* single Sc atom on freestanding pristine monolayer InSe, adsorption site, 64-atom periodic sheet: HSE06+rVV10 on r²SCAN+rVV10 geometries highest filled level relative to the vacuum (on the atom's side) -4.91 eV, lowest empty level relative to the vacuum (on the atom's side) -3.98 eV
* single Sc atom on freestanding GaSe monolayer with one Se vacancy in the top Se layer, landing site when arriving from above, periodic 63-atom sheet: r²SCAN+rVV10 highest filled level relative to the vacuum (on the atom's side) -4.74 eV, lowest empty level relative to the vacuum (on the atom's side) -3.90 eV
* one Sc atom on free-standing monolayer 1H-WS2 with a vacancy of one W and three of its S neighbours (cut from the upper face), where it lands from above, in a periodic sheet of 77 atoms: HSE06+rVV10 on r²SCAN+rVV10 geometries highest filled level relative to the vacuum (on the atom's side) -5.77 eV, lowest empty level relative to the vacuum (on the atom's side) -5.09 eV
* Mn on free-standing pristine 1L h-BN under +6% biaxial strain (tensile), adsorption site, 72-atom periodic sheet: HSE06+rVV10 on r²SCAN+rVV10 geometries highest filled level relative to the vacuum (on the atom's side) -4.61 eV, lowest empty level relative to the vacuum (on the atom's side) -1.56 eV
* Cd/1H-WS2 free-standing monolayer with two adjacent top-face S monovacancies (one Cd atom), landing site when arriving from above, periodic 79-atom sheet: r²SCAN+rVV10 highest filled level relative to the vacuum (on the atom's side) -5.08 eV, lowest empty level relative to the vacuum (on the atom's side) -4.63 eV
* one rhenium atom on free-standing monolayer 1H-MoSe2 with a vacancy of one molybdenum and three of its selenium neighbours (cut from the upper face), landing site when arriving from above, periodic 77-atom sheet: HSE06+rVV10 on r²SCAN+rVV10 geometries highest filled level relative to the vacuum (on the atom's side) -5.64 eV, lowest empty level relative to the vacuum (on the atom's side) -4.81 eV
* individual Ca atom on a free-standing 1H-MoSe2 membrane with a hole of one Mo atom and the six Se atoms bonded to it, adsorption site, 74-atom periodic sheet: HSE06+rVV10 on r²SCAN+rVV10 geometries highest filled level relative to the vacuum (on the atom's side) -5.59 eV, lowest empty level relative to the vacuum (on the atom's side) -5.05 eV
* one Sr adatom on free-standing monolayer 1H-MoS2 with one Mo replaced by Re, adsorption site, 81-atom periodic sheet: HSE06+rVV10 on r²SCAN+rVV10 geometries highest filled level relative to the vacuum (on the atom's side) -3.58 eV, lowest empty level relative to the vacuum (on the atom's side) -2.92 eV
* one cadmium atom on an unsupported 1T-PtSe2 monolayer with two selenium vacancies, one on each side, at the closest possible distance, adsorption site, 46-atom periodic sheet: HSE06+rVV10 on r²SCAN+rVV10 geometries highest filled level relative to the vacuum (on the atom's side) -5.26 eV, lowest empty level relative to the vacuum (on the atom's side) -4.62 eV
* lone Nb adatom on a suspended 1H-MoS2 sheet, one layer thick, where the three S columns around one ring are vacant, adsorption site, 75-atom periodic sheet: HSE06+rVV10 on r²SCAN+rVV10 geometries highest filled level relative to the vacuum (on the atom's side) -5.81 eV, lowest empty level relative to the vacuum (on the atom's side) -4.89 eV